DFT results

At the r2SCAN meta-GGA level, Cu₂ZnGeTe₄ [No. 39] shows a mass per unit volume of 5.914 g/cm3, an average nearest-neighbour interatomic distance of 2.578 Å, a unit-cell edge length a of 8.521 Å, a lattice parameter b of 8.518 Å and a unit-cell parameter c of 12.00 Å. As measured, Cu2ZnGeTe4 (stannite, I-42m) has a density of 6.067 g/cm³ (300 K, X-ray).